First-principles data

When indium vanadate-V is calculated with DFT-PBEsol, the theoretical E_g^dir is 1.641 eV.